Calculated properties

According to DFT (r2SCAN), a (100) slab of Li$_{8}$Mg$_{3}$Zn$_{3}$S$_{10}$ (No. 25) has a surface energy per unit area of 0.61 J/m2.
At the r2SCAN+rVV10 level, a (201) slab of NaAgMgSnO$_{4}$ (No. 14) shows a surface energy per unit area of 1.21 J/m2.
At the r2SCAN+rVV10 level, the (10-10) surface of Ca3TeSe2 (P63/mmc) shows a surface energy per unit area of 0.71 J/m2.
At the DFT (r2SCAN) level, a (102) slab of chalcopyrite lithium gallium telluride (No. 122) shows a surface energy per unit area of 0.35 J/m2.
According to DFT (r2SCAN), the (11-20) surface of Mg2Cu3Ge (P63/mmc) has a surface energy per unit area of 1.37 J/m2.
At the DFT (r2SCAN) level, a (012) slab of Li$_{2}$Ba$_{2}$AsP (No. 59) shows a surface energy per unit area of 0.61 J/m2.
According to DFT (r2SCAN), a (01$\bar{1}$4) slab of Pd$_{3}$Au$_{3}$Zn$_{2}$Ga$_{2}$Al$_{2}$ (No. 164) (remark: perhaps lowered by a distortion) has a surface energy per unit area of 0.88 J/m2.
At the r2SCAN+rVV10 level, a (021) slab of Cs$_{6}$TaO$_{4}$ (No. 20) (remark: perhaps lowered by a distortion) shows a surface energy per unit area of 0.12 J/m2.
At the DFT (r2SCAN) level, a (121) slab of Ac$_{3}$Cu$_{4}$Ge$_{4}$ (No. 71) shows a surface energy per unit area of 0.93 J/m2.
At the DFT (r2SCAN) level, a (061) slab of Ba$_{3}$Cu$_{2}$ScInO$_{5}$Te$_{2}$ (No. 65) shows a surface energy per unit area of 0.76 J/m2.
According to r2SCAN+rVV10, the (01-13) surface of BiAlTe2 (P-3m1) (remark: perhaps lowered by a distortion) has a surface energy per unit area of 0.20 J/m2.
According to r2SCAN+rVV10, the (010) surface of SrTa2Se4 (Pbcm) (remark: may be polar) has a surface energy per unit area of 1.06 J/m2.
At the r2SCAN+rVV10 level, a (103) slab of AgInSnSe$_{2}$S$_{2}$ (No. 74) (remark: may be polar) shows a surface energy per unit area of 0.58 J/m2.
At the DFT (r2SCAN) level, a (0001) slab of YCdGaGe (No. 164) shows a surface energy per unit area of 0.73 J/m2.
At the DFT (PBEsol) level, the (0001) surface of MgSi4C4O (P3m1) (remark: may be polar) shows a surface energy per unit area of 2.41 J/m2.
At the r2SCAN+rVV10 level, a (100) slab of chalcopyrite BeSiAs$_{2}$ (No. 122) shows a surface energy per unit area of 1.26 J/m2.
At the DFT (r2SCAN) level, a (001) slab of HgZn$_{4}$Ga$_{16}$Ge$_{3}$As$_{24}$ (No. 3) shows a surface energy per unit area of 0.61 J/m2.
At the r2SCAN+U+rVV10 level, the (11-1) surface of TiF4 (P1) shows a surface energy per unit area of 0.34 J/m2.
At the r2SCAN+rVV10 level, a (123) slab of silver perrhenate (No. 88) shows a surface energy per unit area of 0.45 J/m2.
At the DFT (r2SCAN) level, a (01$\bar{1}$2) slab of sodium niobate (No. 161) shows a surface energy per unit area of 0.88 J/m2.
At the r2SCAN+rVV10 level, a (001) slab of Cs$_{2}$Mg$_{2}$CdS$_{4}$ (No. 72) shows a surface energy per unit area of 0.36 J/m2.
According to DFT (PBEsol), a (21$\bar{1}$) slab of Lu$_{8}$O$_{11}$ (No. 9) (remark: may be polar) has a surface energy per unit area of 1.02 J/m2.
According to r2SCAN+rVV10, a (111) slab of Ba$_{3}$SrTe$_{2}$Se$_{2}$ (No. 6) has a surface energy per unit area of 0.41 J/m2.
According to r2SCAN+rVV10, a (011) slab of KPtGa$_{2}$ (No. 14) (remark: perhaps lowered by a distortion) has a surface energy per unit area of 0.57 J/m2.
According to DFT (r2SCAN), a (116) slab of Y$_{3}$Ni$_{2}$RhSb$_{3}$ (No. 119) (no spin) has a surface energy per unit area of 1.26 J/m2.
According to DFT (r2SCAN), a (101) slab of ZrNiSi (No. 62) (no spin) has a surface energy per unit area of 2.08 J/m2.
According to DFT (r2SCAN), a (111) slab of Mn$_{4}$Po$_{3}$Se (No. 121) (no spin) (remark: may be polar) has a surface energy per unit area of 0.39 J/m2.
According to DFT (r2SCAN), the (100) surface of Ti4Re3Pd (P4/mmm) has a surface energy per unit area of 2.77 J/m2.
According to DFT (PBEsol), a (110) slab of LaCo$_{2}$P$_{4}$ (No. 139) (no spin) has a surface energy per unit area of 1.01 J/m2.
According to DFT (r2SCAN), the (105) surface plane of B2GeTa4W (I4/mcm, no. 140) has a surface energy per unit area of 3.15 J/m2.
At the DFT (r2SCAN) level, a (001) slab of LaDyAl$_{2}$O$_{6}$ (No. 31) shows a surface energy per unit area of 1.72 J/m2.
According to DFT (r2SCAN), a (4$\bar{2}$$\bar{2}$3) slab of Zr$_{2}$BeB$_{3}$ (No. 148) has a surface energy per unit area of 2.75 J/m2.